Computed values

chalcopyrite copper gallium telluride, (110)-oriented surface, 8.5 Å thick film | HSE06 | calculated lowest direct band-gap energy E_dir 1.911 eV [experimental value: bulk CuGaTe2 (chalcopyrite, I-42d): band gap 1.24 eV (direct)]
Cd2HgTe3 (space group C2), Cd-site vanadium, x_V = 5.56% | r²SCAN | net magnetic moment of the simulation cell (spin only) 3.002 μB | maximum local spin moment 2.572 μB